When the (11-20) surface of MoRu (space group P-6m2) (5.5 Å film) is calculated with DFT-PBE, the work function is 4.35 eV.

We ran DFT-PBEsol on the (11-20) surface of WSiC2 (space group P3m1) (4.7 Å film) and found that its work function is 4.52 eV.

When the (010) surface of In2Pd (space group I4/mmm) (3.7 Å film) is calculated with optB88-vdW, the work function is 3.67 eV.

When the neutral point defect V_Ti (site 3 of 3) in a sheet of ordered Zr0.5Ti1.5Te2P (20-atom cell) is calculated with DFT-PBEsol (remark: doubtful), the work function is 4.93 eV.